Simulation summary

[r²SCAN with HSE06 band edges] ordered Ga0.25Al0.75P (P-43m, cubic), substitutional Ge on the P site, ordered phase of the alloy (remark: this method missed its lab check): highest stable charge = 1 e, lowest stable charge = -1 e